Simulation summary

When Zn₂PdCa₂P₃ (space group P6₃/mmc) is calculated with DFT-r2SCAN, the average atomic basin volume of calcium from Bader analysis is 13.5 Å^3, the average atomic basin volume of palladium from Bader analysis is 21.6 Å^3, the average atomic basin volume of zinc from Bader analysis is 14.2 Å^3 and the average atomic basin volume of phosphorus from Bader analysis is 26.1 Å^3.

When ZnSrOSe (space group P2₁2₁2₁) is calculated with DFT-r2SCAN, the principal EFG component Vzz at the Se site is 13.8 ×10²¹ V/m² and the (Vxx − Vyy)/Vzz at the Se site is 0.83.

We ran DFT-r2SCAN on BeRh₅Sc₂B₂ (space group P4/mbm) and found that its magnitude of the Be quadrupole coupling constant is 0.186 MHz, its highest Be NQR frequency is 0.093 MHz, its principal EFG component Vzz at the B site is 0.14 ×10²¹ V/m², its (Vxx − Vyy)/Vzz at the B site is 0.35, its magnitude of the B quadrupole coupling constant is 0.142 MHz and its highest B NQR frequency is 0.072 MHz.

When SnGaNb₄C₂ (space group P6̄m2) is calculated with DFT-r2SCAN, the partial DOS of Nb 4d states at EF per eV and Nb atom is 0.69, the partial DOS of Ga 4s states at EF per eV and Ga atom is 0.026, the partial DOS of Ga 4p states at EF per eV and Ga atom is 0.16, the partial DOS of Sn 5s states at EF per eV and Sn atom is 0.096, the partial DOS of Sn 5p states at EF per eV and Sn atom is 0.22 and the partial DOS of C 2p states at EF per eV and C atom is 0.095.

We ran r2SCAN+U on Co₆SrO₁₁ (space group P6₃/mmc) and found that its mh (∥ ab) is 21 m₀ and its hole effective mass along the c axis is 14 m₀.

When CuAsSe (space group P-3m1) is calculated with DFT-r2SCAN, the shortest Cu–As bond length is 2.35 angstrom and the shortest Cu–Se bond length is 2.36 angstrom.

When Pd₂CaSi₃ (space group C2/m) is calculated with DFT-r2SCAN, the C_abs/V of a small sphere in water (400–700 nm) is 20 μm²/μm³ and the C_abs/V of a small sphere in water (700–1350 nm) is 5.6 μm²/μm³.

We ran r2SCAN+SOC on SiP4H8 (space group P21/c) and found that its SOC-induced valence-band spin splitting is 0.00 meV, its k-linear spin-splitting coefficient of the valence band is 0.00 eV Å, its SOC-induced conduction-band spin splitting is 0.00 meV and its spin-splitting coefficient αCB is 0.00 eV Å.

We ran DFT-r2SCAN on Ga₂La₃Si₂ (space group C2/m) and found that its ε′(633 nm) is 4.4 and its absorptive part ε2 of the complex permittivity for 633 nm light is 19.

When Bi₂PbO₄ (space group C2/m) is calculated with DFT-HSE06, the calculated minimum vertical gap between the valence and conduction bands is 2.92 eV, the bandgap calculated with spin–orbit coupling (SOC) is 2.75 eV and the calculated minimum vertical band gap in the presence of SOC is 2.80 eV.

When CuRh₃Ca₂ (space group R3̄m) is calculated with DFT-r2SCAN, the V/N is 17.3 Å³ per atom.

We ran DFT-r2SCAN on CePb₂LiS₄ (space group P2/m) and found that its shortest Li–S bond length is 2.79 angstrom, its shortest Ce–S bond length is 2.82 angstrom and its shortest Pb–S bond length is 2.96 angstrom.

When Sc3Au5 (space group P4/mmm) is calculated with DFT-r2SCAN, the partial DOS of Sc 3d states at EF per eV and Sc atom is 0.65 and the partial DOS of Au 5d states at EF per eV and Au atom is 0.050.

We ran r2SCAN+U on Mo₄Cu₃O₁₂ (space group R3̄) and found that its calculated E_gap is 0.24 eV.

We ran DFT-HSE06 on PtRb₂Br₂Cl₄ (space group I4/mmm) and found that its calculated E_gap is 2.50 eV.

When Ti₃AuN₂ (space group P6₃/mmc) is calculated with DFT-r2SCAN, the formation enthalpy is -1.45 eV per atom.